Computed values

formula & symmetry & case & functional & remark & result & measured \\
\hline
ordered Cd0.5Zn0.5S & #156 & biaxially strained by +4.5% in the (11-20) plane & MACE-MPA-0+D3(BJ) (machine-learned potential) & - & E(ε) − E(0) 29.53 meV atom⁻¹; mean in-plane normal stress in the tension-positive convention 4.678 GPa & - \\
NbScO4 & #65 & - & SevenNet-0 (machine-learned potential) & - & cell volume per atom 12.3 Å³/atom & - \\
Tl2PbC2 & #164 & - & rev-vdW-DF2 & - & DOS within ~0.2 eV of E_F 0.701 states/eV per atom & - \\
NiCoSi2 & #99 & - & PET-OMat-S (machine-learned potential) & - & ΔE_f -0.45 eV per atom & - \\
AlBAs2 & Pmma & - & PET-OMAD-S (machine-learned potential) & doubtful: it includes the strain energy of another functional's geometry & ΔE_f 0.43 eV per atom & - \\
SnO2 & C2 & - & HSE06@PBE & - & calculated energy band gap 3.80 eV & SnO2 (phase not stated): band gap 3.5 eV (before swift heavy ion irradiation) \\
TiZr2HfO8 & #21 & [001] axis strained uniaxially by -0.8% & GGA-PBEsol & - & largest Zr–ligand distance in the first coordination shell 2.166 Å; average transverse strain 0.341 % & - \\
hcp Cu & P63/mmc & started as P-3m1 & PET-MAD-S 1.6 (machine-learned potential) & - & E − E_hcp 0.00 meV atom⁻¹ & - \\
ordered W0.5Mo0.5N & #44 & - & r²SCAN & - & theoretical density 12.55 g cm⁻³; average nearest-neighbor distance ⟨d_NN⟩ 2.168 Å & - \\
ordered In0.6Ga0.4As & #119 & - & LAK & - & cell volume per atom 27.5 Å³/atom & - \\
zinc-blende CdTe & #216 & - & rev-vdW-DF2 & - & modulus of rigidity (Hill average) 12.02 GPa; polycrystalline Young's modulus (Hill) 32.54 GPa; elastic stiffness constant C11 46.60 GPa; elastic stiffness constant C12 32.17 GPa; elastic stiffness constant C44 16.92 GPa & shear modulus 14.2 GPa, Young's modulus 36.52 GPa (cubic), C11 53.5 GPa (cubic), C12 37.4 GPa (zinc blende, 298 K), C44 20.95 GPa (zincblende) \\
CuAu-ordered GaAlN2 & P-4m2 & +2% biaxial strain in the (001) plane, other dimensions held & GGA-PBE & - & calculated direct gap E_g,dir 2.390 eV & - \\